DFT results

We ran r2SCAN+U on CuFeO(SO4) (space group C2/c) and found that its V/N is 11.2 Å3/atom. We ran r2SCAN+U+rVV10 on orthorhombic MnNaO$_{2}$ (space group Pnnm) and found that its total magnetic moment per atom is 0.00 μB per atom. We ran r2SCAN on Ca4LaSbTe4 (space group Cmmm) and found that its calculated density is 4.65 g/cm3 and its E$_{coh}$ per atom is 4.19 eV per atom. We ran r2SCAN on hexagonal BaLiP (space group P-6m2) and found that its E$_{form}$ is -1.07 eV per atom. When monoclinic Bi$_{5}$La$_{3}$O$_{8}$Te$_{4}$ (space group Cm) is calculated with r2SCAN+D4, the E$_{form}$ is -1.88 eV per atom. We ran r2SCAN+rVV10 on Ti2AsSe2 (space group R-3m) and found that its total magnetic moment per atom is 0.00 μB per atom. When rhombohedral Pb$_{3}$Ba (space group R-3m) is calculated with r2SCAN, the V/N is 34.2 Å3/atom. When tetragonal GaPdCuGeSe$_{4}$ (space group I-4) is calculated with r2SCAN+rVV10, the total magnetic moment per atom is 0.00 μB per atom.